With r2SCAN meta-GGA, we obtain for Li₂SeO₄·H₂O (#4) an rms displacement of Se along the b axis at 298 K of 0.099 Å, a Se c-axis RMS displacement at 298 K of 0.096 Å, a r.m.s. amplitude of vibration of oxygen parallel to the a axis at 298 K of 0.144 Å, an rms displacement of O along the b axis at 298 K of 0.140 Å and an O c-axis RMS displacement at 298 K of 0.136 Å. With r2SCAN meta-GGA, we obtain for Cu₂GeS₂Te₂Zn (#5) a r.m.s. amplitude of vibration of copper parallel to the a axis at 298 K of 0.120 Å, an rms displacement of Cu along the b axis at 298 K of 0.125 Å, a Cu c-axis RMS displacement at 298 K of 0.123 Å, a r.m.s. amplitude of vibration of zinc parallel to the a axis at 298 K of 0.114 Å, an rms displacement of Zn along the b axis at 298 K of 0.112 Å and a Zn c-axis RMS displacement at 298 K of 0.111 Å. Calculations on orthorhombic Lu₂O₁₂W₃ with r2SCAN meta-GGA yield a r.m.s. amplitude of vibration of lutetium parallel to the a axis at 298 K of 0.102 Å, an rms displacement of Lu along the b axis at 298 K of 0.095 Å, a Lu c-axis RMS displacement at 298 K of 0.096 Å, a r.m.s. amplitude of vibration of tungsten parallel to the a axis at 298 K of 0.107 Å, an rms displacement of W along the b axis at 298 K of 0.107 Å and a W c-axis RMS displacement at 298 K of 0.102 Å. Calculations on Ga₂MgSe₃Te (#1) with r2SCAN+rVV10 yield a r.m.s. amplitude of vibration of tellurium parallel to the a axis at 298 K of 0.109 Å, an rms displacement of Te along the b axis at 298 K of 0.109 Å, a Te c-axis RMS displacement at 298 K of 0.116 Å, a r.m.s. amplitude of vibration of selenium parallel to the a axis at 298 K of 0.111 Å, an rms displacement of Se along the b axis at 298 K of 0.111 Å and a Se c-axis RMS displacement at 298 K of 0.106 Å. Calculations on InSbSe (#8) with r2SCAN+rVV10 yield a r.m.s. amplitude of vibration of selenium parallel to the a axis at 298 K of 0.141 Å, an rms displacement of Se along the b axis at 298 K of 0.119 Å and a Se c-axis RMS displacement at 298 K of 0.126 Å. Calculations on Lu(CH₃ON)₂(HCO₂)₃ (#5) with r2SCAN meta-GGA yield a r.m.s. amplitude of vibration of oxygen parallel to the a axis at 298 K of 0.131 Å, an rms displacement of O along the b axis at 298 K of 0.147 Å and an O c-axis RMS displacement at 298 K of 0.132 Å. Calculations on SnHPO3 (Cc) with r2SCAN+rVV10 yield a r.m.s. amplitude of vibration of tin parallel to the a axis at 298 K of 0.106 Å, an rms displacement of Sn along the b axis at 298 K of 0.121 Å, a Sn c-axis RMS displacement at 298 K of 0.110 Å, a r.m.s. amplitude of vibration of hydrogen parallel to the a axis at 298 K of 0.181 Å, an rms displacement of H along the b axis at 298 K of 0.173 Å and a H c-axis RMS displacement at 298 K of 0.189 Å. With r2SCAN meta-GGA, we obtain for BaAg2F8 (I-4) an Ag c-axis RMS displacement at 298 K of 0.142 Å, a √⟨u_⊥c²⟩ of Ag at 298 K of 0.146 Å, a Ba c-axis RMS displacement at 298 K of 0.144 Å, a √⟨u_⊥c²⟩ of Ba at 298 K of 0.134 Å, a F c-axis RMS displacement at 298 K of 0.201 Å and a √⟨u_⊥c²⟩ of F at 298 K of 0.182 Å. Calculations on CuNi₂O₆Te (#1) with r2SCAN+U yield a r.m.s. amplitude of vibration of copper parallel to the a axis at 298 K of 0.069 Å, an rms displacement of Cu along the b axis at 298 K of 0.069 Å, a Cu c-axis RMS displacement at 298 K of 0.070 Å, a r.m.s. amplitude of vibration of nickel parallel to the a axis at 298 K of 0.065 Å, an rms displacement of Ni along the b axis at 298 K of 0.065 Å and a Ni c-axis RMS displacement at 298 K of 0.067 Å. Calculations on Al₂O₄Pb (#40) with r2SCAN meta-GGA yield a r.m.s. amplitude of vibration of oxygen parallel to the a axis at 298 K of 0.110 Å, an rms displacement of O along the b axis at 298 K of 0.103 Å and an O c-axis RMS displacement at 298 K of 0.088 Å. With r2SCAN meta-GGA, we obtain for β-AsLiSe₂ a r.m.s. amplitude of vibration of selenium parallel to the a axis at 298 K of 0.123 Å, an rms displacement of Se along the b axis at 298 K of 0.127 Å and a Se c-axis RMS displacement at 298 K of 0.125 Å. Calculations on ZnScInF6 (P312) with r2SCAN meta-GGA yield a Zn c-axis RMS displacement at 298 K of 0.172 Å, a √⟨u_⊥c²⟩ of Zn at 298 K of 0.119 Å, a Sc c-axis RMS displacement at 298 K of 0.159 Å, a √⟨u_⊥c²⟩ of Sc at 298 K of 0.116 Å, an In c-axis RMS displacement at 298 K of 0.196 Å and a √⟨u_⊥c²⟩ of In at 298 K of 0.197 Å. Calculations on Cu₂MgS₃SeSi (#8) with r2SCAN meta-GGA yield a r.m.s. amplitude of vibration of sulfur parallel to the a axis at 298 K of 0.095 Å, an rms displacement of S along the b axis at 298 K of 0.094 Å and a S c-axis RMS displacement at 298 K of 0.091 Å. Calculations on Ge(BF4)2 (C2) with r2SCAN+rVV10 yield a r.m.s. amplitude of vibration of germanium parallel to the a axis at 298 K of 0.130 Å, an rms displacement of Ge along the b axis at 298 K of 0.125 Å, a Ge c-axis RMS displacement at 298 K of 0.148 Å, a r.m.s. amplitude of vibration of boron parallel to the a axis at 298 K of 0.115 Å, an rms displacement of B along the b axis at 298 K of 0.120 Å and a B c-axis RMS displacement at 298 K of 0.122 Å. Calculations on CuInSe₂ (#156) with r2SCAN+rVV10 yield a Cu c-axis RMS displacement at 298 K of 0.155 Å, a √⟨u_⊥c²⟩ of Cu at 298 K of 0.145 Å, an In c-axis RMS displacement at 298 K of 0.117 Å, a √⟨u_⊥c²⟩ of In at 298 K of 0.122 Å, a Se c-axis RMS displacement at 298 K of 0.111 Å and a √⟨u_⊥c²⟩ of Se at 298 K of 0.120 Å. Calculations on Mg₂O₆ScW (#1) with r2SCAN+U yield a r.m.s. amplitude of vibration of tungsten parallel to the a axis at 298 K of 0.054 Å, an rms displacement of W along the b axis at 298 K of 0.054 Å, a W c-axis RMS displacement at 298 K of 0.054 Å, a r.m.s. amplitude of vibration of oxygen parallel to the a axis at 298 K of 0.071 Å, an rms displacement of O along the b axis at 298 K of 0.072 Å and an O c-axis RMS displacement at 298 K of 0.074 Å. Calculations on Au₂BaSSe₃Sn (#1) with r2SCAN+rVV10 yield a r.m.s. amplitude of vibration of tin parallel to the a axis at 298 K of 0.126 Å, an rms displacement of Sn along the b axis at 298 K of 0.124 Å, a Sn c-axis RMS displacement at 298 K of 0.126 Å, a r.m.s. amplitude of vibration of selenium parallel to the a axis at 298 K of 0.136 Å, an rms displacement of Se along the b axis at 298 K of 0.138 Å and a Se c-axis RMS displacement at 298 K of 0.129 Å. With r2SCAN meta-GGA, we obtain for MgO₆PtTa (#102) a Mg c-axis RMS displacement at 298 K of 0.063 Å, a √⟨u_⊥c²⟩ of Mg at 298 K of 0.075 Å, a Pt c-axis RMS displacement at 298 K of 0.047 Å, a √⟨u_⊥c²⟩ of Pt at 298 K of 0.052 Å, a Ta c-axis RMS displacement at 298 K of 0.059 Å and a √⟨u_⊥c²⟩ of Ta at 298 K of 0.067 Å. Calculations on P₂S₃Se₃Sn (#146) with r2SCAN+rVV10 yield a S c-axis RMS displacement at 298 K of 0.131 Å and a √⟨u_⊥c²⟩ of S at 298 K of 0.114 Å. With r2SCAN meta-GGA, we obtain for Ag₂CuInS₄ (#82) an Ag c-axis RMS displacement at 298 K of 0.166 Å, a √⟨u_⊥c²⟩ of Ag at 298 K of 0.146 Å, a Cu c-axis RMS displacement at 298 K of 0.138 Å, a √⟨u_⊥c²⟩ of Cu at 298 K of 0.129 Å, an In c-axis RMS displacement at 298 K of 0.135 Å and a √⟨u_⊥c²⟩ of In at 298 K of 0.129 Å. Calculations on SbB3O6 (C2) with r2SCAN meta-GGA yield a r.m.s. amplitude of vibration of oxygen parallel to the a axis at 298 K of 0.089 Å, an rms displacement of O along the b axis at 298 K of 0.115 Å and an O c-axis RMS displacement at 298 K of 0.080 Å. Calculations on SrPd(SeO3)2 (C2/c) with r2SCAN meta-GGA yield a r.m.s. amplitude of vibration of strontium parallel to the a axis at 298 K of 0.113 Å, an rms displacement of Sr along the b axis at 298 K of 0.107 Å, a Sr c-axis RMS displacement at 298 K of 0.094 Å, a r.m.s. amplitude of vibration of palladium parallel to the a axis at 298 K of 0.112 Å, an rms displacement of Pd along the b axis at 298 K of 0.081 Å and a Pd c-axis RMS displacement at 298 K of 0.091 Å. Calculations on Au₂BaGeS₄ (#23) with r2SCAN+rVV10 yield a r.m.s. amplitude of vibration of barium parallel to the a axis at 298 K of 0.157 Å, an rms displacement of Ba along the b axis at 298 K of 0.152 Å, a Ba c-axis RMS displacement at 298 K of 0.122 Å, a r.m.s. amplitude of vibration of gold parallel to the a axis at 298 K of 0.121 Å, an rms displacement of Au along the b axis at 298 K of 0.155 Å and an Au c-axis RMS displacement at 298 K of 0.127 Å. Calculations on SrCu2GeS4 (C2) with r2SCAN meta-GGA yield a r.m.s. amplitude of vibration of strontium parallel to the a axis at 298 K of 0.111 Å, an rms displacement of Sr along the b axis at 298 K of 0.127 Å, a Sr c-axis RMS displacement at 298 K of 0.119 Å, a r.m.s. amplitude of vibration of copper parallel to the a axis at 298 K of 0.167 Å, an rms displacement of Cu along the b axis at 298 K of 0.119 Å and a Cu c-axis RMS displacement at 298 K of 0.142 Å. With r2SCAN+rVV10, we obtain for Cu₂Ga₂STe₃ (#5) a r.m.s. amplitude of vibration of copper parallel to the a axis at 298 K of 0.123 Å, an rms displacement of Cu along the b axis at 298 K of 0.121 Å, a Cu c-axis RMS displacement at 298 K of 0.125 Å, a r.m.s. amplitude of vibration of gallium parallel to the a axis at 298 K of 0.100 Å, an rms displacement of Ga along the b axis at 298 K of 0.104 Å and a Ga c-axis RMS displacement at 298 K of 0.103 Å. With r2SCAN+rVV10, we obtain for Cu₂HgSeSiTe₃ (#8) a r.m.s. amplitude of vibration of selenium parallel to the a axis at 298 K of 0.104 Å, an rms displacement of Se along the b axis at 298 K of 0.109 Å and a Se c-axis RMS displacement at 298 K of 0.097 Å. Calculations on KNaTeO₃·3H₂O (#159) with r2SCAN meta-GGA yield a K c-axis RMS displacement at 298 K of 0.134 Å, a √⟨u_⊥c²⟩ of K at 298 K of 0.144 Å, a Na c-axis RMS displacement at 298 K of 0.131 Å, a √⟨u_⊥c²⟩ of Na at 298 K of 0.125 Å, a H c-axis RMS displacement at 298 K of 0.181 Å and a √⟨u_⊥c²⟩ of H at 298 K of 0.171 Å. With r2SCAN+rVV10, we obtain for CdTe₂Zn (#8) a r.m.s. amplitude of vibration of tellurium parallel to the a axis at 298 K of 0.121 Å, an rms displacement of Te along the b axis at 298 K of 0.125 Å and a Te c-axis RMS displacement at 298 K of 0.126 Å. Calculations on Ag₃NO₃Se (#161) with r2SCAN meta-GGA yield an O c-axis RMS displacement at 298 K of 0.162 Å and a √⟨u_⊥c²⟩ of O at 298 K of 0.137 Å. Calculations on O₈PtS₂ (#12) with r2SCAN+rVV10 yield a r.m.s. amplitude of vibration of platinum parallel to the a axis at 298 K of 0.107 Å, an rms displacement of Pt along the b axis at 298 K of 0.108 Å, a Pt c-axis RMS displacement at 298 K of 0.072 Å, a r.m.s. amplitude of vibration of sulfur parallel to the a axis at 298 K of 0.108 Å, an rms displacement of S along the b axis at 298 K of 0.129 Å and a S c-axis RMS displacement at 298 K of 0.081 Å. With r2SCAN meta-GGA, we obtain for AsPSnZn (#9) a r.m.s. amplitude of vibration of zinc parallel to the a axis at 298 K of 0.105 Å, an rms displacement of Zn along the b axis at 298 K of 0.105 Å, a Zn c-axis RMS displacement at 298 K of 0.106 Å, a r.m.s. amplitude of vibration of tin parallel to the a axis at 298 K of 0.091 Å, an rms displacement of Sn along the b axis at 298 K of 0.091 Å and a Sn c-axis RMS displacement at 298 K of 0.089 Å. With r2SCAN meta-GGA, we obtain for Cu2HgSnSeS3 (Cm) a r.m.s. amplitude of vibration of sulfur parallel to the a axis at 298 K of 0.106 Å, an rms displacement of S along the b axis at 298 K of 0.108 Å and a S c-axis RMS displacement at 298 K of 0.103 Å.